Simulation summary

[PBEsol] rock-salt TaC (Fm-3m), Pt on Ta's site (remark: not checked against measurements): formation energy relative to the unstrained crystal at -1.5% hydrostatic volume strain = 25 meV, formation energy relative to the unstrained crystal at +1.5% hydrostatic volume strain = -28 meV, formation energy shift under -2% in-plane biaxial strain on (001) = -15 meV, formation energy shift under +2% in-plane biaxial strain on (001) = -118 meV, ΔEf at -1% strain under uniaxial stress along [100] = 4 meV, ΔEf at +1% strain under uniaxial stress along [100] = -25 meV
[HSE06] zinc-blende InP (F-43m, #216), Ge_P defect, charge 0, spin 1/2, about C1 symmetry, nucleus: P with 4 In at 2.55 to 2.58 Å, 4.13 Å from the atom with the most spin (remark: sensitive to the k-mesh; the isotropic part lacks core polarization): smallest-magnitude principal value of the ³¹P hyperfine tensor = 3.89 MHz, intermediate-magnitude principal value of the ³¹P hyperfine tensor = 4.31 MHz, largest-magnitude principal value of the ³¹P hyperfine tensor = 51.1 MHz
[PBEsol + Landauer transport] Mn at the Σ3 (111)[1-10] symmetric tilt grain boundary (coherent twin) in fcc Ir, substituting for Ir, 5.21 solute atoms per nm² (remark: the same calculation in r2SCAN missed its lab check on pure metals' clean boundaries; what a magnetic solute adds depends strongly on the functional; may not be converged): change in specific resistance relative to the clean grain boundary = 0.215 fΩ m², area-specific resistance = 0.312 fΩ m², mean electron reflection probability = 37.4 %, Landauer conductance per unit area = 1.199 ×10¹⁵ S/m²
[transition-state theory on PBEsol] Zn/Hf(0001) (single adatom, B step, triangular microfacet) (remark: the same calculation in r2SCAN+rVV10 missed its lab check on barriers): per-path rate constant for hopping along the foot of the step at 25 °C = 460000 s⁻¹, per-path rate constant for hopping along the foot of the step at 100 °C = 9.9e+06 s⁻¹, per-path rate constant for hopping along the foot of the step at 250 °C = 3.2e+08 s⁻¹, per-path rate constant for hopping along the foot of the step at 400 °C = 2.2e+09 s⁻¹
[PBEsol on HSE06 geometries] wurtzite ZnO (P6_3mc, #186), Ir_Zn defect, charge +2, spin 1/2, about Cs symmetry, nucleus: O with 4 Zn at 1.94 to 1.98 Å, 3.93 Å from the atom with the most spin (remark: sensitive to the k-mesh; rough, as it's sensitive to the k-mesh): ¹⁷O Fermi contact term = -15.9 MHz, anisotropic part b of the ¹⁷O hyperfine interaction (A∥ = a_iso + 2b) = -1.55 MHz
[G0W0@ωB97X-D3(BJ)//ωB97X-D3(BJ)] gaseous PH2(CF3), name: (trifluoromethyl)phosphine: vertical ionization energy from occupied level 7 (counted from the HOMO, degenerate levels as one) = 18.6 eV
[harmonic transition-state theory on RPBE//rev-vdW-DF2] CH2N(a) → CH2(a) + N(a) on the Al-terminated (100) face of NiAl: log10 kf(200 °C) in s⁻¹ = -0.8, log10 kf(300 °C) in s⁻¹ = 1.7, log10 kf(400 °C) in s⁻¹ = 3.4, log10 of the reverse rate constant in s⁻¹ at 300 °C, per site at unit coverages = -7.7
[HSE06 on r2SCAN geometries] amorphous In-Ga-Zn oxide (In:Ga:Zn = 4:2:3), O atom (bonded to 1 In and 2 Zn; 2.76 Å from the defect) at an O vacancy with one H 2.8 Å away (charge -1; as H on metal; the missing O was bonded to 3 In; the metals nearest to the vacant site are In at 1.9 Å, In at 2.0 Å, In at 2.5 Å, In at 3.1 Å and In at 3.2 Å) (remark: such values missed their lab check; a learned potential made the glass; metals trap two of the electrons, and in HSE06 such forms are almost never as stable as charge +1): ¹⁷O C_Q = 5.91 MHz
[transition-state theory on HSE06-D3(BJ)//r2SCAN+rVV10] 2×1-reconstructed clean Ge(001), reaction AsH2C(CH3)3(g) → AsHC(CH3)3* + H* (dissociative adsorption; AsHC(CH3)3 goes to the Ge atom and H to the Sn atom) at the two atoms of one dimer (bare Ge and bare Sn), 2.56 nm² cell (remark: r2SCAN+rVV10 missed its lab check on barriers): log10 k_ads→TS (k in s⁻¹) at 300 °C = 3.9, log10 k_ads→TS (k in s⁻¹) at 400 °C = 5.2, log10 k_ads→TS (k in s⁻¹) at 500 °C = 6.2
[r2SCAN+rVV10] LaF3(0001), ligand transfer F* + Al(C2H5)3 → C2H5* + AlF(C2H5)2, which hands C2H5 to a top La atom (originally bonded to 9 F), 1.33 nm² cell: product-state C-La distance between the atoms intended to bond = 3.60 Å
[r2SCAN] Ta on Ru's site in amorphous Ru70Ta30, mean over sites (remark: not checked against measurements; a learned potential made the glass): substitutional formation energy referenced to bulk Ta and bulk Ru = -0.05 eV
[r2SCAN] wurtzite GaN (P6_3mc, #186), (N_i + Fe_Ga) complex, charge 0, Cs symmetry, local vibrational mode: the 4th highest of 4, mostly of atoms other than the defect's N, in a phonon gap (remark: its lab check passed, but had no case like this): harmonic vibrational frequency = 387 1/cm, harmonic frequency ω with nitrogen-15 substituted for the defect's nitrogen-14 atom = 385 1/cm, harmonic wavenumber ν̃ with one nitrogen-14 atom 1.32 Å from the defect's nitrogen replaced by nitrogen-15 = 378 1/cm
[rev-vdW-DF2] Cu(acac) adsorbed on Al/Cu-terminated η2-CuAl(001) (axes b < c < a), acac: acetylacetonate: q_ads (Bader) = -2.15 e, adsorbate-induced work function change, one adsorbate per 1.23 nm² = -0.04 eV, highest harmonic vibrational frequency of the adsorbate = 3051 1/cm
[PBEsol] W (Im-3m, #229), step along the [01-1] direction, of the type produced by an offcut toward (111), on the (211)-oriented surface, unreconstructed, one layer high, from the vicinal (533) surface with terraces 14.6 Å wide, mean over the W atoms with 8 neighbours within 3.28 Å: z − z_bulk (z along the outward normal of the vicinal surface) = -0.17 Å, average relative bond-length change Δd/d_bulk = -2.9 %, centre of gravity of the occupied d states referenced to the Fermi energy = -2.25 eV
[r2SCAN] amorphous gallium zinc oxide with an atomic Ga:Zn ratio of 1:1, O atom (bonded to 1 Ga and 2 Zn; 3.13 Å from the defect) at interstitial H (charge +1; as a hydroxyl; nearest metals Zn at 2.3 Å, Zn at 2.4 Å, Zn at 2.4 Å, Zn at 2.6 Å and Ga at 3.6 Å) (remark: not checked against measurements; a learned potential made the glass; without the cell's charged background, about 0.2 eV higher per unit of positive charge; with the core hole its sign may differ): initial-state ΔBE(O 1s) vs. the O mean in the defect-free film = 0.13 eV, initial-state contribution to the O 1s binding energy shift, referenced to the same atom with no defect present = 0.31 eV
[HSE06] 4H-SiC (P6_3mc, #186), (O_C + Ge_Si) complex, 4H polytype, charge +1, spin 1/2, on the hexagonal site of C and the quasi-cubic site of Si, about Cs symmetry: total spin population on the C atoms = 0.23 electrons, total spin population on the Ge atoms = 0.43 electrons, total spin population on the O atoms = 0.12 electrons, total spin population on the Si atoms = 0.21 electrons
[r2SCAN] N on O's site with added H near the interface of amorphous HfO2 on amorphous InGa3Zn2O8, 0.6 Å into the amorphous InGa3Zn2O8 from interface 1 (remark: one site in one model; the glass itself may hold the carrier; the passivant doesn't stay bonded at the defect; includes a wider rearrangement of the stack; the same calculation in HSE06 missed its lab check): thermodynamic transition level ε(+5/+4) relative to the valence band maximum of amorphous InGa3Zn2O8 = 1.43 eV, thermodynamic transition level ε(+5/0) relative to the valence band maximum of amorphous InGa3Zn2O8 = 1.43 eV, thermodynamic transition level ε(+4/0) relative to the valence band maximum of amorphous InGa3Zn2O8 = 1.43 eV
[r2SCAN ΔSCF on r2SCAN+rVV10 geometries] OH-terminated m-HfO2(001) (7.6 bridging OH nm⁻²), surface Hf atom (bonded to 6 O, and to F of the adsorbate; 1.2 Å below the adsorbate-free surface's top heavy atom) beside intact adsorbed BF3, coverage 0.95 per nm² (remark: its lab check passed, but had no case like this; its calibration, in a metal, may not carry over; less sure for a transition metal in a compound): binding energy Eb of the hafnium 4f7/2 level with respect to the vacuum level of the surface without adsorbates (calibrated to one measured line) = 21.85 eV
[r2SCAN] an O vacancy with added H near the interface of amorphous HfO2 on amorphous SiO2, 1.5 Å into the amorphous SiO2 from interface 1 (remark: one site in one model; the passivant doesn't stay bonded at the defect; its depth differs with its charge; the same calculation in HSE06 missed its lab check): thermodynamic transition level ε(+3/+1) relative to the valence band maximum of amorphous HfO2 = 1.46 eV
[rev-vdW-DF2] the reaction SiH2Cl2* → SiHCl2* + H* on Si-terminated CoSi2(111) precovered with 5.4 Co per nm², 1.12 nm² cell (remark: this method missed its lab check on clean surfaces' barriers; an adsorbed state may be short-lived; it may split as it lands): reaction barrier measured from the adsorbed reactant = 0.00 eV
[r2SCAN-D4//ωB97X-D3(BJ)] insertion reaction SiH(CH3)3 + SiCl2 → CH3Si(CH3)2SiHCl2 in the gas phase (remark: the same calculation in ωB97M-V missed its lab check on activation energies): enthalpic barrier at 298 K from infinitely separated reactants along the singlet reaction path = 25.4 kJ/mol
[r2SCAN] wurtzite AlN (P63mc), Be on Al's site next to Zr on Al's site, charge 0, atom: Be with 4 N at 1.78 to 1.92 Å, part of the defect: Be Bader charge q (ground state) = 1.70 e
[r2SCAN on r2SCAN+rVV10 geometries] fluorine-passivated Si(100)-2×1 surface with a single F on every dimer atom, surface F atom (bonded to Si of the adsorbate; 0.1 Å above the adsorbate-free surface's top heavy atom) beside reacted Si2H6 (split into H4Si (with no bond to the surface) and FH2Si (with F from the slab, on Si)), coverage 0.85 per nm² (remark: other products may be lower): ground-state QTAIM charge of F = -0.85 e, Bader charge of F with the core hole (hole charge included) = -0.04 e
[PBEsol on HSE06 geometries] hexagonal BN, (B_N + B_N) complex, at the measured lattice, charge -1, spin 1/2, about Cs symmetry, nucleus: B with 4 B at 1.56 to 1.82 Å, part of the defect and with the most spin, mean of 2 alike: isotropic ¹¹B hyperfine coupling constant = -5.23 MHz, b(¹¹B) (A∥ = a + 2b) = 11.3 MHz, ¹¹B quadrupolar coupling constant CQ = -2.63 MHz, atomic spin population (Voronoi partitioning) = 0.170 electrons
[PBEsol (partly with r2SCAN force constants) + T-matrix and Boltzmann transport] cubic AlSb, Ta_Al defect, neutral, 2 unpaired electrons, 1e20 defects/cm³ (remark: the same calculation in r2SCAN missed its lab check; leaves out scattering by the defect's spin or reorientation): κ_lat(200 K) = 23.7 W m-1 K-1, κ_lat(400 K) = 13.8 W m-1 K-1, κ_lat(600 K) = 9.81 W m-1 K-1
[PBEsol on HSE06 geometries] HfO2/SiO2 bilayer on (001)-oriented Si0.5Ge0.5 epitaxially strained to the Si lattice, Si dangling bond (backed by two Si and one Ge) (charge -1; 0.2 Å into the Si0.5Ge0.5 from the Si0.5Ge0.5/SiO2 interface at the channel's upper face; nearest its centre are Si at 0.0 Å, Si at 2.4 Å and Si at 2.4 Å) in a stack (remark: atoms' shifts narrowly missed their lab check; one small model of the interface; the alloy is an ordered stand-in): defect-induced initial-state Ge 2p core-level shift for one atom 3.8 Å from the defect center = -0.33 eV, defect-induced initial-state Si 2p core-level shift for one atom 3.9 Å from the defect center = -0.33 eV, defect-induced initial-state O 1s core-level shift for one atom 4.0 Å from the defect center = -0.28 eV, mean initial-state Ge 2p core-level shift (CLS) in binding energy due to the defect for 2 atoms at 4.0 Å from its centre = -0.33 eV, defect-induced initial-state O 1s core-level shift for one atom 4.1 Å from the defect center = -0.15 eV, defect-induced initial-state Si 2p core-level shift for one atom 4.1 Å from the defect center = -0.30 eV
[rev-vdW-DF2] Al(CH3)2Cl* → Al(CH3)2* + Cl* on O-precovered, Al-terminated RuAl(100) (16.7 O/nm²), 1.07 nm² cell (remark: this method missed its lab check on clean surfaces' barriers; the surface itself rearranges; the layer rearranges into a lower form than its reference; it may split as it lands; the layer has a lower arrangement that the search missed; counts from the reactant's rearranged layer): reaction barrier measured from the adsorbed reactant = 0.24 eV
[HSE06 band edges on the r2SCAN+rVV10 line-up] ferroelectric Pca2_1 Hf0.5Zr0.5O2(001) film sandwiched between Mo(110) electrodes under short-circuit conditions, 8 cation planes thick, ordered alloy, bcc Mo strained to fit the film, abrupt single-domain model, polarization counted from cubic fluorite, with Al in place of the metal of the electrode's first plane at its top interface, polarized away from the top interface (remark: this method missed its lab check; an electrode reconstructed): EC − EF at the interface that the polarisation points away from = 1.71 eV, electron barrier height for polarization directed toward the interface = 1.89 eV, p-type Schottky barrier with polarisation pointing away from the interface = 4.05 eV, hole Schottky barrier height with polarization pointing toward the interface = 3.87 eV
[TASK on r2SCAN geometries] InAlP2 (P-4m2) with C on 6.25% of the Al sites (6.8×10²⁰ cm⁻³), ordered alloy, periodic array of neutral dopants, at the undoped r2SCAN lattice, site symmetry m, no spin-orbit coupling (remark: not checked against measurements; another form is close in energy, and other methods may prefer it): energy of the conduction valley at 0.21 along Γ→Z above the CBM, undoped host = 0.113 eV, change on doping of the conduction-band valley energy at 0.21 from Γ to Z relative to EC = -0.012 eV, conduction valley energy at R relative to the CB edge, undoped host = 0.117 eV, doping-induced change in the R conduction-valley energy relative to the CBM = -0.166 eV
[r2SCAN] WC (P-6m2, #187), freestanding 1.59-nm-diameter nanowire oriented along the [0001] direction, 54 atoms per repeat, as W27C27, 300 K, current along the wire (remark: not checked against measurements; magnetic here, unlike the bulk, perhaps spuriously; functionals differ widely on its moments): ballistic conductance = 11.1 G₀, conductance per unit cross-section in the ballistic limit = 0.431 ×10¹⁵ S/m², ballistic conductance per unit area relative to bulk = 1.95, σ/σ_bulk (same constant τ) = 1.26, G↑/(G↑ + G↓) in the ballistic limit (↑ = majority spin) = 52 %
[LAK on r2SCAN geometries] amorphous 2:1:2 indium-gallium-zinc oxide, O atom (bonded to 3 In and 1 Zn; 3.03 Å from the defect) at interstitial H (charge -1; as a hydroxyl; nearest metals Zn at 2.6 Å, Zn at 2.7 Å, In at 2.7 Å, Ga at 3.0 Å and Zn at 3.2 Å) (remark: such values missed their lab check; a learned potential made the glass; it may ionize in a larger cell; metals trap two of the electrons, and in HSE06 such forms are almost never as stable as charge +1; includes a lasting rearrangement of the glass): ¹⁷O C_Q = 4.01 MHz
[PBEsol] cubic BAs (F-43m, #216), tin interstitial migration, path: the lowest for long-range travel, charge 0 (remark: not checked against measurements): E_mig = 2.17 eV, activation volume for migration (positive when the barrier increases with pressure) = -6.9 Å³, lowest slope of migration energy vs. tensile biaxial strain in the (001) plane among hop orientations = 60 meV/%, biaxial strain sensitivity of the activation energy for migration, (001) plane, tension positive, signed maximum over orientations = 149 meV/%, minimum strain derivative of the migration barrier over orientations, uniaxial stress along [110] (tensile strain positive) = 22 meV/%, upper limit over orientations of the slope of hopping barrier versus tensile strain, uniaxial loading along [110] = 101 meV/%